Formula  Space group  Case  Method  Remark  Result
amorphous oxide of In and Zn in the atomic ratio 1:3  -  O atom (bonded to 1 In and 3 Zn; 3.40 Å from the defect) at interstitial H (charge -1; as H on metal; nearest metals In at 1.8 Å, Zn at 2.5 Å, Zn at 2.6 Å, Zn at 2.7 Å and Zn at 3.2 Å)  LAK on r2SCAN geometries  such values missed their lab check; a learned potential made the glass; usually not the lowest form at this charge  ¹⁷O quadrupole coupling constant (C_Q) 2.26 MHz
orthorhombic PdSi  Pnma  freestanding (010) thin film (t = 1.38 nm), thickness of 8 atomic planes  RPBE on rescaled r2SCAN geometries  -  g(E<sub>F</sub>), electronic density of states per atom at the Fermi level 0.351 states/(eV atom)
zincblende AlP  F-43m  I substituting for P, Δμ<sub>i</sub> = 0 for all elements, relative to the elemental phases  HSE06  not checked against measurements  defect formation enthalpy with the Fermi energy at midgap 1.85 eV; energetically most favorable charge state, Fermi level halfway between VBM and CBM 2 e; ΔE<sub>f</sub>(q = +2) with the Fermi energy at the VBM -0.44 eV; ΔE<sub>f</sub>(q = +1) with the Fermi energy at the VBM 1.46 eV; ΔE<sub>f</sub>(q = 0) with the Fermi energy at the VBM 3.57 eV
gas-phase dissociative electron attachment e⁻ + SeCl(OSiMe3) → Se(OSiMe3)⁻ + Cl  -  -  CCSD(T)//ωB97X-D3(BJ)  not checked against measurements  0 K thermochemical threshold energy 0.53 eV
trigonal Al<sub>3</sub>Pt<sub>2</sub>  P-3m1  suspended 0.98 nm diameter [2-1-10]-oriented nanowire, wire stoichiometry Al<sub>12</sub>Pt<sub>8</sub>, 20 atoms in the 1D unit cell  RPBE on rescaled r2SCAN geometries  not checked against measurements; partly reconstructed from the ideal cut  energy per atom relative to the bulk crystal at 0 K 0.653 eV per atom; excess energy per unit nominal surface area at 0 K 1.57 J/m^2
gaseous GeCl(OH)3  -  name: chlorotrihydroxygermane  binary-encounter-Bethe (BEB) theory on Hartree-Fock orbitals with an ωB97M-V threshold  this method missed its lab check  maximum total EI cross section 10.5 Å²
elementary step Al(CH<sub>3</sub>)<sub>2</sub>* → Al(CH<sub>3</sub>)* + CH<sub>3</sub>* over the Al/Co termination of CoAl(110) after deposition of 14.3 Al atoms per nm²  -  simulation cell of 0.91 nm² in the surface plane  rev-vdW-DF2  this method puts whole depositions too far uphill; an adsorbed state may be short-lived  reaction energy with each species adsorbed separately -1.01 eV
HfSiO<sub>4</sub>-covered Si(001)  -  O atom (bonded to 2 Si at 1.67 to 1.68 Å with an angle of 139°; 1.7 Å from the defect's centre; at the interface) at a Si dangling bond (backed by two Si and one O) (charge 0; spin moment 1 μB; 0.7 Å into the Si from the interface) in a stack  PBEsol ΔSCF on HSE06 geometries  atoms' shifts narrowly missed their lab check; one small model of the interface; the mean of any spin-split line  defect-induced shift in the O 1s binding energy of the same atom -0.09 eV
Ga_Hf defect near the interface between amorphous HfO<sub>2</sub> and the amorphous InGaZn<sub>4</sub>O<sub>7</sub> beneath it  -  distance to interface 1 = 1.0 Å, in a-HfO<sub>2</sub>, O coordination number 7  HISS  one site in one model; a metastable level in HSE06; the glass itself may hold the carrier; the same calculation in HSE06 missed its lab check  ε(0/-1) − E<sub>VBM</sub>, a-InGaZn<sub>4</sub>O<sub>7</sub> 0.92 eV
GaN  -  Cd–F complex (Cd<sub>Ga</sub>–F<sub>N</sub>), net charge -1 e  r2SCAN  -  Q_Ga (Bader, single atom at r = 2.2 Å from the defect centre) 1.49 e; Q_Ga (Bader, single atom at r = 2.4 Å from the defect centre) 0.88 e; Q_Ga (Bader, single atom at r = 2.5 Å from the defect centre) 1.67 e; Q_N (Bader, single atom at r = 2.6 Å from the defect centre) -1.58 e; Q_N (Bader, single atom at r = 2.9 Å from the defect centre) -1.61 e; q<sub>Bader</sub>(N) averaged over 2 atoms 3.0 Å from the defect center -1.58 e
breaking by HF<sub>2</sub>⁻ in the presence of NH<sub>4</sub>⁺, in water, of the Si-Si bond of a corner SiH-Si on a ten-atom silicon cage capped with H (a (111)-face cluster model of silicon)  -  reactants plus 3 explicit H2O, preformed etchant complex conc. 1 M, associative mechanism  ωB97M-V/C-PCM//B3LYP-D4  this method missed its lab check; the change with temperature is unreliable; rough, as its top isn't a saddle  lg(k/s⁻¹) per bond from Eyring theory at 80 °C and c(preassociated etchant) = 1 mol/L -7.3
β-Ga<sub>2</sub>O<sub>3</sub>  -  Re substituting for Ga, Ga site in a shell of 6 O, mean radius 2.00 Å, charge states +4 and +3 with net moments of 0 μB and 1 μB respectively, the +4 state being metastable  r2SCAN  one charge would lose its carrier to a band; the host also self-traps holes; such energies were too low in their lab check  vertical optical ionization energy, hole to the valence band, initial charge state +4 0.76 eV
bare TiN(100)  -  C atom (bonded to 3 F and C; one of 2 alike) of intact adsorbed hexafluoroacetylacetone (enol), coverage 0.86 per nm²  r2SCAN ΔSCF on r2SCAN+rVV10 geometries  not checked against measurements; at best metastable, as a reacted form is lower  core-level C 1s binding-energy shift (relative to C bonded to 3 F and C in gaseous Hhfac, a mean over 2 such atoms, after adding the adsorbate-free surface's work function) -4.01 eV; initial-state part of the C 1s shift (relative to C bonded to 3 F and C in gaseous Hhfac, a mean over 2 such atoms, after adding the adsorbate-free surface's work function) -1.93 eV; final-state (screening) part of the C 1s shift (relative to C bonded to 3 F and C in gaseous Hhfac, a mean over 2 such atoms, after adding the adsorbate-free surface's work function) -2.08 eV
Sb-site-doped GaSb (F-43m) with 5.5×10²⁰ N atoms per cm³ (3.12% of that sublattice)  -  neutral dopants in a periodic supercell, lattice constants fixed at the undoped r2SCAN+rVV10 values, without SOC  TASK on r2SCAN geometries  not checked against measurements  calculated average position of the impurity-derived gap band with respect to the valence band top 0.85 eV; calculated in-gap impurity band minimum (energy above the VBM) 0.04 eV; calculated in-gap impurity band maximum above the valence band edge 1.09 eV; filling factor of the impurity band within the energy gap 1 %; projection of the in-gap impurity band onto the N atom 7 %; weight on the first coordination shell of N of the impurity band (IB) within the bandgap 22 %
Ge(111) with a single hydrogen atom chemisorbed on each first-layer germanium atom  -  etch step (*Ge)SiBr3 + HCl(g) → *GeH + SiBr3Cl(g) (HCl breaking the last Si-Ge back bond), periodic slab with a lateral area of 1.25 nm²  HSE06-D3(BJ)//r2SCAN+rVV10  its k-points omit Γ, so the gap may be too wide  E<sub>LUMO</sub> − E<sub>vac</sub> of the slab (after the step, any gaseous product desorbed) -3.05 eV
AlSb  F-43m  in shear on (111) along [-1-12], other stresses relaxed  r2SCAN  -  length of the most stretched Al–Sb bond at 0% shear strain 2.674 Å; length of the most stretched Al–Sb bond at 1.4% shear strain 2.674 Å; length of the most stretched Al–Sb bond at 3.5% shear strain 2.675 Å; length of the most stretched Al–Sb bond at 7% shear strain 2.679 Å; length of the most stretched Al–Sb bond at 10.5% shear strain 2.687 Å; length of the most stretched Al–Sb bond at 14% shear strain 2.698 Å